Compound, Symmetry, Method, Result, observed
monoclinic LiTiSi2O6, C2/c, r²SCAN, calculated density 3.23 g cm⁻³; E_hull (compound itself excluded from the hull) 1 meV/atom; crystal binding energy relative to isolated atoms 6.24 eV atom⁻¹, -
Nd2O2(O2), C2/m, HSE, calculated density 6.72 g cm⁻³; E_hull (compound itself excluded from the hull) -30 meV/atom, -
orthorhombic Sr2Pt3, Cmce, r²SCAN, calculated density 10.89 g cm⁻³; E_hull (compound itself excluded from the hull) -16 meV/atom; crystal binding energy relative to isolated atoms 5.07 eV atom⁻¹; DOS at the Fermi level 0.26 per eV per atom, -
monoclinic AgCdAlS3, Cm, r²SCAN+rVV10, calculated density 4.26 g cm⁻³; E_hull (compound itself excluded from the hull) 33 meV/atom; crystal binding energy relative to isolated atoms 3.74 eV atom⁻¹, -
rhombohedral Tl2Zn3F8, R-3m, r²SCAN+rVV10, calculated density 6.02 g cm⁻³; E_hull (compound itself excluded from the hull) 70 meV/atom; crystal binding energy relative to isolated atoms 3.66 eV atom⁻¹, -
orthorhombic TiVB4, Immm, r²SCAN, calculated density 4.84 g cm⁻³; E_hull (compound itself excluded from the hull) 6 meV/atom; crystal binding energy relative to isolated atoms 6.63 eV atom⁻¹; DOS at the Fermi level 0.29 per eV per atom, -
orthorhombic BaCaSi, Pnma, r²SCAN, calculated density 3.45 g cm⁻³; E_hull (compound itself excluded from the hull) -39 meV/atom; crystal binding energy relative to isolated atoms 3.47 eV atom⁻¹, -
monoclinic Hf2CuAs, P21/m, r²SCAN, calculated density 11.84 g cm⁻³; E_hull (compound itself excluded from the hull) 9 meV/atom; crystal binding energy relative to isolated atoms 5.57 eV atom⁻¹; DOS at the Fermi level 0.52 per eV per atom, -
orthorhombic barium metavanadate, C222, r²SCAN, calculated density 3.92 g cm⁻³; E_hull (compound itself excluded from the hull) -12 meV/atom; crystal binding energy relative to isolated atoms 6.00 eV atom⁻¹, -
hexagonal Y2InSe, P63/mmc, r²SCAN, calculated density 5.74 g cm⁻³; E_hull (compound itself excluded from the hull) 65 meV/atom; crystal binding energy relative to isolated atoms 4.56 eV atom⁻¹; DOS at the Fermi level 0.60 per eV per atom, -
cubic ordered ZnSe0.25S0.75, P-43m, r²SCAN, calculated density 4.46 g cm⁻³; E_hull (compound itself excluded from the hull) 8 meV/atom; crystal binding energy relative to isolated atoms 3.09 eV atom⁻¹, -
double perovskite NaLa2RuO6, -, r²SCAN, calculated density 6.20 g cm⁻³; E_hull (compound itself excluded from the hull) -39 meV/atom; crystal binding energy relative to isolated atoms 5.87 eV atom⁻¹, -
monoclinic InMoO4, P2/c, r²SCAN+rVV10, calculated density 6.48 g cm⁻³; E_hull (compound itself excluded from the hull) 24 meV/atom; crystal binding energy relative to isolated atoms 5.35 eV atom⁻¹, -
HfMn6Ga2Sn4, P6/mmm, r²SCAN, calculated density 8.05 g cm⁻³; E_hull (compound itself excluded from the hull) 20 meV/atom; crystal binding energy relative to isolated atoms 3.57 eV atom⁻¹; DOS at the Fermi level 0.49 per eV per atom, -
Na3SmBr6, R3, r²SCAN, calculated density 3.69 g cm⁻³; E_hull (compound itself excluded from the hull) 7 meV/atom, -
scheelite-type strontium chromate(VI), -, r²SCAN, calculated density 4.07 g cm⁻³; E_hull (compound itself excluded from the hull) 14 meV/atom; crystal binding energy relative to isolated atoms 5.30 eV atom⁻¹, "SrCrO4 (monoclinic, P21/c): density = 3.895 g/cm³ (288 K)"